Simulation summary

Calculations on interstitial O near the interface of amorphous HfO2 on amorphous InGaZn4O7 (1.9 Å into the amorphous HfO2 from interface 1, bonded to 2 Hf + 1 O at charge +2, bonded to 4 Hf at charge -2) with HSE06 hybrid DFT (remark: one site in one model; the glass itself may hold the carrier; this method missed its lab check; includes rebonding) yield an offset ΔQ of the potential energy minima in the configuration coordinate diagram, 0/-2 of 19.3 amu^½ Å.

With DD-r2SCAN, we obtain for carbon replacing oxygen ($\mathrm{C_{O}}$) in low quartz (silica) (net spin 1 μB at charge -1 and 0 μB at charge -2) a generalized coordinate change ΔQ, charge states -1/-2 of 8.88 amu^½ Å and a peak atomic displacement for the -1/-2 charge-state pair of 1.34 Å.

With DD-r2SCAN, we obtain for Si on Zr's site in monoclinic ZrO2 (P21/c) (net spin 1 μB at charge +1 and 0 μB at charge 0, in a metastable form at charge +1) a generalized coordinate change ΔQ, charge states +1/0 of 2.57 amu^½ Å and a peak atomic displacement for the +1/0 charge-state pair of 0.21 Å.

Calculations on tantalum replacing hafnium ($\mathrm{Ta_{Hf}}$) in ferroelectric orthorhombic hafnia (net spin 1 μB at charge -2 and 0 μB at charge -3, in a metastable form at charge -3) with HSE06 hybrid DFT (remark: one charge is never the lowest (negative U)) yield a generalized coordinate change ΔQ, charge states -2/-3 of 9.10 amu^½ Å and a peak atomic displacement for the -2/-3 charge-state pair of 0.52 Å.

Calculations on F on N's site next to a vacancy of Ga in wurtzite GaN (P63mc) (net spin 1 μB at charge +2 and 2 μB at charge +1) with r2SCAN meta-GGA (remark: the spin is unsure; may be a broken-symmetry spin state; one charge would lose its carrier to a band) yield a generalized coordinate change ΔQ, charge states +2/+1 of 1.38 amu^½ Å and a peak atomic displacement for the +2/+1 charge-state pair of 0.12 Å.

Calculations on a native carbon interstitial ($\mathrm{C_{i}}$) in 4H-silicon carbide (net spin 2 μB at charge 0 and 1 μB at charge -1, in a metastable form at charge 0) with r2SCAN meta-GGA yield a generalized coordinate change ΔQ, charge states 0/-1 of 2.24 amu^½ Å and a peak atomic displacement for the 0/-1 charge-state pair of 0.36 Å.

Calculations on a complex of beryllium replacing aluminum and a missing aluminum atom ($\mathrm{Be_{Al}}$–$\mathrm{v_{Al}}$) in wurtzite aluminum nitride (P6$_3$mc) (net spin 1 μB at charge -1 and 0 μB at charge -2) with HSE06 hybrid DFT (remark: the spin is unsure; may be a broken-symmetry spin state; the pair isn't bound at some charges) yield a generalized coordinate change ΔQ, charge states -1/-2 of 1.00 amu^½ Å and a peak atomic displacement for the -1/-2 charge-state pair of 0.09 Å.

With r2SCAN meta-GGA, we obtain for Ir on Ga's site in CuAu-I ordered InGaAs2 (P-4m2) (net spin 0 μB at charge +2 and 1 μB at charge +1) (remark: one charge would lose its carrier to a band) a generalized coordinate change ΔQ, charge states +2/+1 of 2.63 amu^½ Å and a peak atomic displacement for the +2/+1 charge-state pair of 0.10 Å.

Calculations on Bi on Si's site in beta-Si3N4 (P63/m) (net spin 1 μB at charge -2 and 0 μB at charge -3) with HISS (remark: it has rearranged away from the named sites) yield a generalized coordinate change ΔQ, charge states -2/-3 of 4.05 amu^½ Å and a peak atomic displacement for the -2/-3 charge-state pair of 0.69 Å.

Calculations on a vacant O site near the boundary between HfO$_2$/SiO$_2$ and a Si$_{0.5}$Ge$_{0.5}$(001) layer constrained to the in-plane Si lattice constant (0.1 Å into the amorphous SiO2 from interface 1, the upper (001) face of Si0.5Ge0.5 against SiO2, at a site bonded to 2 Si) with HSE06 hybrid DFT (remark: one site in one model; one charge is only metastable; not converged with the cell's size; this method missed its lab check; includes rebonding) yield an offset ΔQ of the potential energy minima in the configuration coordinate diagram, 0/-2 of 13.5 amu^½ Å.

With HSE06 hybrid DFT, we obtain for a missing aluminum atom ($\mathrm{v_{Al}}$) in α-aluminum oxide (net spin 2 μB at charge -1 and 1 μB at charge -2, in a metastable form at charge -1) a generalized coordinate change ΔQ, charge states -1/-2 of 1.50 amu^½ Å and a peak atomic displacement for the -1/-2 charge-state pair of 0.16 Å.

Calculations on a complex of gold at a substitutional site and an interstitial hydrogen atom ($\mathrm{Au_{Si}}$–$\mathrm{H_{i}}$) in diamond cubic silicon (net spin 1 μB at charge +1 and 2 μB at charge 0) with HISS (remark: the spin is unsure) yield a generalized coordinate change ΔQ, charge states +1/0 of 1.34 amu^½ Å and a peak atomic displacement for the +1/0 charge-state pair of 0.08 Å.

Calculations on a near-interface O vacancy in SiO$_2$/Si$_3$N$_4$ (1.4 Å into the amorphous SiO2 from interface 2, at a site bonded to 2 Si) with HSE06 hybrid DFT (remark: one site in one model; the defect moves or rebonds away from this site; this method missed its lab check; includes rebonding) yield an offset ΔQ of the potential energy minima in the configuration coordinate diagram, +2/0 of 14.8 amu^½ Å.

With r2SCAN meta-GGA, we obtain for a missing gallium atom ($\mathrm{v_{Ga}}$) in monoclinic gallium(III) oxide (on the Ga site with 4 O neighbours at a mean 1.84 Å, net spin 2 μB at charge -1 and 1 μB at charge -2, in a metastable form at charge -1) (remark: one charge is never the lowest (negative U)) a generalized coordinate change ΔQ, charge states -1/-2 of 2.05 amu^½ Å and a peak atomic displacement for the -1/-2 charge-state pair of 0.12 Å.

Calculations on Fe on Si's site in zinc-blende SiGe (F-43m) (an ordered alloy, net spin 5 μB at charge -1 and 4 μB at charge -2) with HISS yield a generalized coordinate change ΔQ, charge states -1/-2 of 0.64 amu^½ Å and a peak atomic displacement for the -1/-2 charge-state pair of 0.02 Å.

Calculations on interstitial-type H defect near the boundary of non-crystalline Al$_2$O$_3$ on non-crystalline InGaZnO$_4$ (0.5 Å into the amorphous InGaZnO4 from interface 1, bonded to 1 O at charge +1, bonded to 1 Ga + 1 Zn at charge -1) with HSE06 hybrid DFT (remark: one site in one model; one charge is only metastable; this method missed its lab check; includes rebonding) yield an offset ΔQ of the potential energy minima in the configuration coordinate diagram, +1/-1 of 10.7 amu^½ Å.

Calculations on an O vacancy near the interface of orthorhombic Hf0.5Zr0.5O2(100) on amorphous SiO2 (3.3 Å into the amorphous SiO2 from interface 2, at a site bonded to 2 Si) with HSE06 hybrid DFT (remark: one site in one model; this method missed its lab check; includes rebonding) yield an offset ΔQ of the potential energy minima in the configuration coordinate diagram, +2/0 of 13.4 amu^½ Å.